Simulation summary

With r²SCAN, we obtain for Zn impurity at the (11-24) symmetric tilt boundary with [1-100] tilt axis in hexagonal close-packed Ru (one impurity atom per 0.65 nm²) (remark: this method missed its lab check) a solute binding energy at the most stable site relative to a substitutional site in bulk Ru, negative if bound of -0.74 eV.